First-principles data

Calculations on an In atom (bonded to 5 O at 2.06 to 2.15 Å) in amorphous InGaZnO4 of low density (5.24 g/cm³) (defect-free, quenched sample 1) with HSE06 on r2SCAN geometries (remark: such values missed their lab check, which had only other elements; a learned potential made the glass) yield a nuclear quadrupole interaction constant C_Q(¹¹⁵In) of 233 MHz.
Calculations on the reaction TaCl5 → TaCl4* + Cl* at a full inhibitor layer of butanethiol (bound by BuSH → C4H9S* + ½ H2; 6.1 per nm²), less one molecule per cell, on bare Cu(111) (1.48 nm² cell, gas at 10 Pa) with transition-state theory on optB88-vdW//r2SCAN+rVV10 (remark: not checked against measurements; with estimated vibrations) yield a log10 of the forward rate constant from the adsorbed state (s⁻¹) at 400 °C of 3.5.
With harmonic transition-state theory on RPBE//rev-vdW-DF2, we obtain for the reaction ScCl3* → ScCl2* + Cl* on Al/Sc-terminated Al3Sc(111) precovered with 10.3 Sc per nm² (1.16 nm² cell) (remark: it may split as it lands; may be too fast, as any rise to the separated fragments isn't counted) a log10 kf(200 °C) in s⁻¹ of 6.2, a log10 kf(300 °C) in s⁻¹ of 7.3 and a log10 kf(400 °C) in s⁻¹ of 8.1.
Calculations on the 6-cation-layer α-Al2O3(11-20) slab (corundum, R-3c) in vacuum (Miller indices refer to a 4.8 × 4.8 × 13.0 Å cell, 1 O per 36 Å² cell on each surface replaced by 2 F each) with one-shot HSE06 on r2SCAN+rVV10 orbitals and geometries (remark: not checked against measurements; the k-mesh can miss a band edge) yield an electron affinity from the bulk CBM, averaged over both surfaces of 1.28 eV.
Calculations on the reaction of the SiO2 model cluster SiF3-OSi(OH)3 with HF2⁻ and NH4⁺ in water that breaks the Si–O bond (associative route in 1 M pre-associated etchant with 3 extra explicit solvent waters) with ωB97M-V/SMD//B3LYP-D4 (remark: this method missed its lab check) yield a Gibbs free energy change at 25 °C on going from the separated reactants to transition state 4 (breaking of the Si-O bond) of -27.3 kJ/mol and a free energy of the product complex with respect to the isolated reactants at 25 °C of -30.5 kJ/mol.
Calculations on the surface reaction NH3(ads) + O(ads) → NH2(ads) + OH(ads) on Mo(111) with rev-vdW-DF2 (remark: this method missed its lab check) yield a reaction barrier referenced to the separately adsorbed reactants of 0.30 eV.
Calculations on the reaction AlH(CH3)I* → Al(CH3)I* + H* on Al-terminated Al3Ta(110) with optB88-vdW//rev-vdW-DF2 (remark: the same calculation in rev-vdW-DF2 missed its lab check; the top lies below the separated reactants or products) yield a transition-state energy relative to the adsorbed reactant of 0.46 eV and a TS energy vs. gas-phase reactant of -1.63 eV.
With ωB97M-V/SMD//B3LYP-D4, we obtain for the intermediate in the aqueous cleavage of the B-F bond of [B(OH)F2-F]⁻ by acid hydrolysis with H3O⁺ (3 further explicit waters, etchant at 1 mol/L, dissociative path; at this point: with the bond broken and nothing in its place) a Wiberg bond index of the B–F bond to the leaving group of 0.09, a partial charge on the central B from IAO population analysis of 1.12 e and a net atomic charge of the leaving F from IAO population analysis of -0.56 e.
Calculations on interstitial O in TiAl3 [I4/mmm] (another low site, O next to 3 Al and 1 Ti, 1.61 Å from the nearest ideal Al site) with r²SCAN yield an O LVM energy (lowest of 3 modes, fixed host) of 50 meV, a ħω_2 of O in the frozen host (ω1 ≤ ω2 ≤ ω3) of 61 meV and a highest vibrational mode energy ħω of O (host atoms fixed) of 68 meV.
Calculations on the dissociation of adsorbed CH3CH into adsorbed CH3 and adsorbed CH on the Ru/Si-terminated (110) surface of CsCl-type RuSi with harmonic transition-state theory on RPBE//rev-vdW-DF2 yield a log10 kf(200 °C) in s⁻¹ of 0.2, a log10 kf(300 °C) in s⁻¹ of 2.4, a log10 kf(400 °C) in s⁻¹ of 4.0 and a log10(k_rev/s⁻¹) at 300 °C, per site at unit coverages of 4.5.
Calculations on the gas-phase reaction Zr(NMe2)3(SMe) → Zr(NMe2)3 + SMe with a collision-limit estimate on r2SCAN-D4//PBE0-D3(BJ) (remark: not checked against measurements) yield an upper bound on log10(k∞/s⁻¹) at 200 °C of -21.4, an upper bound on log10(k∞/s⁻¹) at 300 °C of -14.4 and an upper bound on log10(k∞/s⁻¹) at 400 °C of -9.5.
Calculations on a C atom (in C6H18N3Ti; bonded to 3 H and N; C-N 1.44 Å) of the adsorbed product of the step Ti(NMe2)4 → Ti(NMe2)3* + NMe2* on bare Ru(0001) surface (adsorbed at an areal density of 0.99/nm²) with PBEsol ΔSCF on r2SCAN+rVV10 geometries (remark: not checked against measurements; the product may have lower forms; the hole is probably overscreened in this small cell) yield a Fermi-referenced C 1s BE plus the adsorbate-free surface's work function, minus the 1s BE of carbon bonded to 3 H and N in gas-phase TDMAT of -0.22 eV.
Calculations on the gas-phase reaction GaEt3 + H2S → GaEt2(SH) + C2H6 with CCSD(T)//PBE0-D3(BJ) (remark: not checked against measurements; the barrier from the reactants' complex may be much higher) yield a one-step activation enthalpy at 298 K relative to the separated reactants of 41.6 kJ/mol.
With scalar-relativistic Hartree-Fock, we obtain for an isolated pair of neutral As and I atoms (lowest electronic state found, head-on collision, by centre-of-mass energy) (remark: not checked against measurements) a distance of closest approach r0 at E = 1000 eV of 0.671 angstrom and a distance of closest approach r0 at E = 3000 eV of 0.4724 angstrom.
Calculations on interstitial Cu in amorphous Si3N4 (defect charge -1, EF at mid-gap, mean over cells (lowest-energy site in each)) with HSE06 on r2SCAN geometries (remark: not checked against measurements; a learned potential made the glass; the guest binds to a flaw of the glass in some cells) yield an insertion energy relative to an isolated Cu atom of -1.47 eV.
With PBEsol on HSE06 geometries, we obtain for the H-H pair (H_{i}–H_{i}) in beta-Si3N4 [#176] (charge -1, spin 1/2, about Cs symmetry, nucleus: Si with 4 N at 1.70 to 1.74 Å, 3.13 Å from the atom with the most spin) (remark: this charge is never the stable one; the isotropic part lacks core polarization) a ²⁹Si Fermi contact term of -118 MHz and a ²⁹Si anisotropic hyperfine parameter b (with A∥ = a + 2b) of -5.76 MHz.